First-principles data

Q: What does PW91 give for BeGeAs2 in R3m?
A: The computed band gap is 0.00 eV.